Simulation summary

[LDA] BaCuP (P-6m2, hexagonal): E_form = -0.8 eV atom⁻¹
[LDA+SOC] ordered AlP0.5As0.5 (P3m1, trigonal), +2.4% (0001) biaxial strain, out-of-plane dimension fixed: computed E_gap = 1.5 eV
[PBEsol] InBi (P4/nmm), +2.25% shear strain between [100] and [001]: average band velocity magnitude at EF = 6.512 10⁵ m/s, strain energy per atom = 1.458 meV per atom, shear stress = 0.692 GPa
[r2SCAN] PtNiCu2 (I-4m2, tetragonal) (remark: doubtful): average band velocity magnitude at EF = 2.026 10⁵ m/s
[PBEsol+DMFT] WPt2Ni (Pmmm, orthorhombic): largest long-lived d-shell local moment in the paramagnetic state = 0.129 μB, largest instantaneous d-electron local moment = 1.025 μB, QP mass enhancement = 1.235
[r2SCAN] CsAgS (P-6m2, hexagonal): hole conductivity effective mass (directional harmonic mean) = 0.411 m_0
[PBEsol] HfPtGa (P-6m2, hexagonal): mean atomic volume = 16 Å³ per atom
[r2SCAN] CdAlBiS (R3m): crystal density = 5.513 g/cm3, average nearest-neighbor distance = 2.482 Å, a-axis length = 4.360 Å, c-axis length = 20.89 Å, mean Bi-site bond distance (CN = 4) = 2.733 Å
[HSE06] Na3Ag2AuC6 (C2/m, monoclinic) (remark: doubtful: it includes the strain energy of another functional's geometry): mixing enthalpy with respect to P4/mmm NaAgC2 and P4/mmm NaAuC2 = -2.076 meV per atom
[MS-B86bl] Ti2LiAl3 (Cmmm, orthorhombic), lattice fixed to that of Ti2ZnAl3: density of electronic states g(E) within roughly 0.2 eV on either side of the Fermi level = 0.495 states/eV per atom
[PBEsol] Zr2CuZn (P4/mmm) (remark: without LO-TO splitting): highest-frequency Γ mode without LO–TO splitting = 189 cm⁻¹
[MACE-MPA-0 (machine-learned potential)] Sr2Fe2OS2Cl2 (I4/mmm, tetragonal), uniaxial strain ε = -1% along [001]: strain energy per atom = 0.441 meV per atom, uniaxial tensile stress (negative in compression) = -0.657 GPa